crystal; symmetry; system; functional; remark; result
Si(100)-(2×1), with one Cl on each dimer atom; -; one impact of a neutral 5 eV Cl atom, incident along the normal, aimed at a point 0.1 Å from the highest Si atom, on a line that passes 0.75 Å from Cl 1.9 Å above the top and 0.10 Å from Si at the top, slab at 0 K; PBEsol on r²SCAN geometries; "not checked against measurements; one trajectory, not a mean"; lasting energy change (of the relaxed slab holding the Cl and whatever left it, at rest, over the untouched slab and the free projectile) -1.68 eV
vapor-phase elimination of atomic F from C6F14 to give CF3CF2CFCF2CF2CF3; -; parent molecule: perfluorohexane; ωB97M-V//ωB97X-D3(BJ); not checked against measurements; BDE at 0 K 4.83 eV
a single Ru adatom on TiN(111), with a full layer of O in the places of the next N; -; -; r²SCAN+rVV10; "this method missed its lab check on barriers; an idealized termination"; lowest hopping diffusion barrier 0.724 eV
missing nitrogen atom near the interface of Al0.25Ga0.75N coherently grown on GaN(0001); -; 6.1 Å into the Al0.25Ga0.75N from interface 1, the Ga face, (0001), of GaN against Al0.25Ga0.75N, at a site bonded to 1 Al + 3 Ga; DFT-HSE06; "one site in one model; this method missed its lab check"; ΔQ (+3/+1) 7.5 amu^½ Å
W; Im-3m; substitutional Cr (W site) at the 1/2⟨111⟩ dislocation of edge character, Burgers vector 1/2⟨111⟩, line along ⟨112⟩, glide plane (110), one defect per 7.7 Å of line; DFT-PBEsol; the same calculation in r2SCAN missed its lab check; Eb to the dislocation, positive if attractive 0.94 eV
CoSi2; Fm-3m; randomly placed Si vacancies, 5.8 per 100 lattice sites, or 9% of the Si sites; DFT-PBEsol; -; density of states at the Fermi level 0.39 states/(eV atom)
aqueous oxidation of the Si-Si bond of SiH-Si across the dimer of a nine-atom cage cut from Si(100) and capped with H (a cluster model of silicon) by H2O2; -; 3 further explicit waters, etchant at 1 mol/L, an alternative to the lowest path found, one-step oxidation; LC-ωPBE-D3(BJ)/SMD//B3LYP-D4; this method missed its lab check; Δ‡G at 25 °C (greatest increase from the reactants or any preceding local minimum) 154.3 kJ mol⁻¹
NH3-mediated water attack that cleaves the Si–C bond of Si(OSiH3)3-CH3 (a molecular model of a low-κ organosilicate) in aqueous solution; -; 3 further explicit waters, etchant at 1 mol/L, associative path; ωB97M-V/SMD//B3LYP-D4; this method missed its lab check; "electronic energy of the pre-reaction complex with respect to the separated reactants -35.4 kJ mol⁻¹; electronic energy of the first transition structure (Si–O formation accompanied by H transfer) measured from the reactants at infinite separation 5.6 kJ mol⁻¹; ΔEel(separated reactants → intermediate adduct) -22.8 kJ mol⁻¹; electronic energy of the second transition state (Si–C bond breaking with hydrogen transfer) with respect to the isolated reactants 101.3 kJ mol⁻¹; electronic energy of the product complex relative to the isolated reactants -129.4 kJ mol⁻¹"
the reaction Ti(cyclo[CCHCHCHCH])(N(CH3)2)3* → Ti(N(CH3)2)3* + cyclo[CCHCHCHCH]* on Si-terminated C49-TiSi2(021) (axes a < c < b); -; -; rev-vdW-DF2; this method puts whole depositions too far uphill; reaction energy with each species adsorbed separately -0.38 eV
wurtzite AlN with Ca on 16.7% of the cation sites and Si on 16.7% of the cation sites; -; stress-free, one quasi-random Al32Ca8Si8N48 cell; r²SCAN+rVV10; -; "crystal density 3.237 g/cm³; effective polar phonon frequency perpendicular to c 593 cm⁻¹; c-axis effective polar phonon wavenumber 526 cm⁻¹"
SrTiO3 (perovskite, 4 f.u. cell, 1 Mg in place of Sr); -; stress-free, space group Pm, pseudocubic axes a ≤ b ≤ c; r²SCAN+rVV10; not checked against measurements; "lattice constant a 3.832 Å; unit-cell dimension b 3.838 Å; lattice parameter c 3.988 Å; volume per formula unit 58.64 Å³; mean interoctahedral B–X–B bond angle 159.1 degrees; maximum deviation of the cell angles from 90° 1.6 degrees"
diamond-cubic Ge (Fd-3m) with 3.12% of its atoms replaced by Bi (1.4×10²¹ cm⁻³); -; periodic array of neutral dopants, at the undoped r2SCAN lattice, no spin-orbit coupling, conduction band edge taken at L; DFT-r2SCAN; not checked against measurements; "rigid-band Fermi level above the CBM of the pristine host at the same electron density 0.530 eV; rigid-band density of states at the Fermi level of the undoped host at the same electron concentration 7.2e+21 per eV per cm³"